First-principles data

formula & symmetry & case & method & remark & result \\
\hline
amorphous indium gallium zinc oxide with an atomic ratio of In:Ga:Zn = 1:1:4 & - & Zn atom (with a share of the trapped electrons; neighbours O at 1.95, 2.00 and 2.06 Å; nearest metal In at 2.68 Å; 2.48 Å from the defect) at interstitial H (charge -1; as a hydroxyl; nearest metals Ga at 2.4 Å, Zn at 2.5 Å, Zn at 2.6 Å, Ga at 2.8 Å and Ga at 3.0 Å) & HSE06 ΔSCF on r²SCAN geometries & not checked against measurements; a learned potential made the glass; it may ionize in a larger cell; metals trap two of the electrons, and in HSE06 such forms are almost never as stable as charge +1; without the cell's charged background, about 0.2 eV higher per unit of positive charge & core-level Zn 2p binding-energy shift (relative to its element's mean in the defect-free film) 0.25 eV \\
β-trisilicon tetranitride & - & P_Si-P_Si, charge -1, spin 1/2, about C1 symmetry, nucleus: N with 2 Si at 1.73 Å and 1 P at 1.76 Å, 1.76 Å from the atom with the most spin & HSE06 & this charge is never the stable one & isotropic ¹⁴N hyperfine coupling a 0.93 MHz; axial ¹⁴N hyperfine coupling b (A∥ = a + 2b) 2.54 MHz; quadrupole coupling eQVzz/h of ¹⁴N -2.89 MHz; field-gradient asymmetry η 0.52; net spin on the atom (in its Voronoi cell) 0.056 electrons; net s spin on the atom (in its PAW sphere) 0.001 electrons \\
N2 molecule at an interstitial site in amorphous InGaZnO with an In:Ga:Zn ratio of 1:2:1 & - & at a void-edge site hosting molecular N2 at q = 0, neither N coordinated to a metal, EF = EC, N2 gas reference & r²SCAN & a learned potential made the glass; not checked against measurements; without dispersion; one site in one model & formation energy (charge 0) 0.96 eV \\
Al(CH3CH(CH2)CH3)3 adsorbed on Al/Co-terminated CoAl(110) & - & - & optB88-vdW//rev-vdW-DF2 & the same calculation in rev-vdW-DF2 missed its lab check; some starts fell apart, so it may be short-lived & adsorption energy (negative if bound) -1.87 eV; formation energy (against Al(s), CH4(g) and H2(g)) 5.71 eV \\
4H-carborundum & P6_3mc & N_C-O_i, 4H polytype, charge 0, spin 1/2, on the quasi-cubic site of C, about Cs symmetry, nucleus: C with 4 Si at 1.85 to 1.88 Å, 1.85 Å from the atom with the most spin, mean of 2 alike & HSE06 & this charge is never the stable one & principal ¹³C hyperfine value (smallest in size) 27.2 MHz; principal ¹³C hyperfine value (middle in size) 27.6 MHz; principal ¹³C hyperfine value (largest in size) 35.2 MHz; core-polarization part of the isotropic ¹³C hyperfine coupling -1.14 MHz \\
the gas-phase reaction In(OtBu)3 + NH3 → In(NH2)(OtBu)2 + tBuOH & - & - & transition-state theory on r²SCAN-D4//PBE0-D3(BJ) & not checked against measurements; the saddle lies below the separated products; the reactants first form a complex; the barrier from the reactants' complex may be much higher & log10 of the rate per molecule in s⁻¹ under 100 Pa of the co-reactant (200 °C) 6.2; log10 of the rate per molecule in s⁻¹ under 100 Pa of the co-reactant (300 °C) 6.2; log10 of the rate per molecule in s⁻¹ under 100 Pa of the co-reactant (400 °C) 5.7 \\
decomposition of adsorbed Si3H8 to adsorbed SiH3SiH2SiH2 and adsorbed H on the silicon-terminated (10-11) face of hexagonal MoSi2 & - & - & RPBE//rev-vdW-DF2 & the saddle has no imaginary mode on a rigid slab; the saddle is mainly another motion than the bond's breaking; the reactant is unbound in this method, so this means little & activation barrier from the adsorbed reactant 0.46 eV \\
gaseous ZrF4(NH3) & - & name: amminetetrafluorozirconium & B2GP-PLYP-D3(BJ)//ωB97X-D3(BJ) & not checked against measurements; the ion is at best metastable & anion vertical detachment energy 0.83 eV \\
the gas-phase protolysis BCl3 + HCOOH → BCl2OCHO + HCl & - & - & ωB97X-D3(BJ) & - & activation entropy at 298 K and 1 bar (from separated reactants, singlet path) -165.6 J/(mol K); zero-point contribution to the activation enthalpy (from separated reactants, singlet path) -6.0 kJ/mol \\
distorted form of the adsorbate-free c-TaN(100) surface & - & O atom (bonded to C, and to Ta of the surface; accepting an H bond from O) of intact adsorbed acetylacetone (enol), θ = 0.65 nm⁻² & r²SCAN+rVV10 & the thin slab distorts; the surface is metastable, as it has a lower form; at best metastable, as a reacted form is lower & bond length O-C 1.35 Å; bond length O-Ta (to the surface) 2.08 Å; hydrogen-bond length from H to its acceptor (accepted from O) 1.81 Å; height above the adsorbate-free surface's top heavy atom 1.4 Å \\
amorphous indium gallium zinc oxide with an atomic ratio of In:Ga:Zn = 4:2:3 & - & O atom (bonded to 2 Ga and 1 Zn; to 1 In, 2 Ga and 1 Zn without the defect; 3.20 Å from the defect) at an O vacancy (charge 0; the missing O was bonded to 3 In and 1 Zn; nearest metals Zn at 1.8 Å, In at 2.1 Å, In at 2.6 Å, In at 2.7 Å and Ga at 3.1 Å) & r²SCAN & not checked against measurements; a learned potential made the glass; with the core hole its sign may differ & initial-state O 1s binding-energy shift (relative to its element's mean in the defect-free film) -0.43 eV; initial-state O 1s binding-energy shift (relative to the same atom without the defect) -0.28 eV \\
H_i defect in amorphous In-Ga-Zn oxide, cation ratio In:Ga:Zn = 4:1:1 & - & structure 2, 174 atoms per cell, EF = EC, μ = ½E(H2) & r²SCAN & a learned potential made the glass; not checked against measurements; includes a lasting rearrangement of the glass & formation energy at the most stable site (charge -1, as a hydroxyl beside two trapped electrons) 0.48 eV \\
added Mo atom in a-Ta2O5 & - & net charge +5, mean of per-cell minimum-energy sites & r²SCAN & a learned potential made the glass & Bader charge of Mo 2.61 e; net spin moment 1 μB \\
polar orthorhombic (Pca21) Hf0.5Zr0.5O2 with La on 6.25% of the cation sites, Al on 6.25% of the cation sites and compensating vacancies on 3.12% of the O sites & - & stress-free, one quasi-random Hf14Zr14La2Al2O62 cell, single domain, axis 1 the long one and 3 along the polarization as counted from fluorite & LDA & not checked against measurements; the polar phase is strongly distorted & elastic constant C44 54 GPa; elastic constant C55 49 GPa; elastic constant C66 63 GPa \\
gaseous GeMeCl3 & - & name: trichloro(methyl)germane & binary-encounter-Bethe (BEB) theory on Hartree-Fock orbitals with an ωB97M-V threshold & not checked against measurements & total electron-impact ionization cross section at 12 eV 0.0567 Å²; total electron-impact ionization cross section at 15 eV 1.29 Å²; total electron-impact ionization cross section at 20 eV 4.83 Å²; total electron-impact ionization cross section at 30 eV 9.75 Å²; total electron-impact ionization cross section at 50 eV 13.7 Å²; total electron-impact ionization cross section at 70 eV 14.5 Å² \\
O vacancy filled by one H in amorphous In-Ga-Zn oxide, In:Ga:Zn atomic ratio 5:1:6 & - & site-averaged, EF at the CBM, relative to ½O2 and ½H2 & HSE06 (relaxed in HSE06) & a learned potential made the glass; not checked against measurements & formation energy (charge +1) 2.66 eV \\
reaction MoCp(CO)* → Mo(Cp)* + CO* on Mo(321) & - & - & RPBE//rev-vdW-DF2 & the barrier may be far too high, as the path may not begin at the reactant's lowest pose & activation barrier from the adsorbed reactant 1.31 eV \\
Pt7Li & Fm-3m & r2SCAN lattice parameters and atomic positions & PBEsol + Boltzmann transport with a constant mean free path & the same calculation in r2SCAN missed its lab check; the mean Hall coefficient's sign depends on the scattering that is assumed & ordinary weak-field Hall coefficient at 295 K (negative if electron-like) 0.236 ×10⁻¹⁰ m³/C \\
HfF4(100) with one added HfF4 unit & - & reaction Hf* + 4 F* + 2 SiBr4(g) → HfF2Br2(g) + 2 SiFBr3(g) at the added Hf atom (originally bonded to 6 F), 1.52 nm² cell & r²SCAN+rVV10 & this method missed its lab check on which materials etch & overall reaction energy per atom removed 1.38 eV \\
Al(C2H5)Br2 on Al-terminated γ-TiAl(110) & - & - & rev-vdW-DF2 & this method missed its lab check on binding energies & harmonic free energy of adsorption at 10 Pa (200 °C) -0.49 eV; harmonic free energy of adsorption at 10 Pa (300 °C) -0.21 eV; harmonic free energy of adsorption at 10 Pa (400 °C) 0.06 eV \\
monoclinic ZrO2, space group P21/c, doped with lead (9.38% of cation sites) and containing 4.69% compensating oxygen vacancies & - & zero stress, one Zr29Pb3O61 special quasirandom structure (SQS) & HSE06 on r²SCAN+rVV10 geometries & not checked against measurements & calculated band gap (counting any defect levels) 3.89 eV \\
AlMe2Cl adsorbed on α-cristobalite SiO2(101) with 4.9 OCH3 per nm² & - & coverage 0.61 per nm², intact & r²SCAN+rVV10 & distant slab atoms move, so it may depend on the cell's size; at best metastable, as a reacted form is lower in r2SCAN+rVV10 & deformation energy of the surface 0.33 eV; deformation energy of the adsorbate 0.38 eV; interaction energy of the deformed adsorbate and surface -1.95 eV; nonlocal dispersion term of the adsorption energy -0.38 eV \\
Si(100)-(2×1):H with one H bonded to each Si of every dimer & - & band of the rock of CH3 bonded to N (mixed with the rock of CH3 bonded to C; the higher in wavenumber of 2 such; one mode per cell) at the reacting site after the step Si-H* + Hf(NEtMe)4 → Si-NEtMe* + HfH(NEtMe)3, 1.2 nm² supercell & PBEsol & not checked against measurements; the product may have lower forms & infrared intensity (per cell, field normal to the surface) 4.5 km/mol \\
hydroxylated m-ZrO2(-111), bridging OH coverage 4.5 nm⁻² & - & reaction O-H* + Ru(tmm)(CO)3 → O-Ru(CO)3(tmm·H)* (Ru(tmm)(CO)3 = tricarbonyl(trimethylenemethane)ruthenium) at a full inhibitor layer of acetylacetone (enol) (bound by Hacac + OH* → C5H7O2* + H2O; 3.0 per nm²), 10 Pa gas pressure, 1.33 nm² cell & transition-state theory on rev-vdW-DF2//r²SCAN+rVV10 & not checked against measurements; from a constrained structure, not a true saddle; the final products' energy is unknown; with estimated vibrations & log10 of the net rate per site in s⁻¹, ignoring competing reactions (150 °C) -38.6; log10 of the net rate per site in s⁻¹, ignoring competing reactions (250 °C) -31.4; log10 of the net rate per site in s⁻¹, ignoring competing reactions (350 °C) -26.4 \\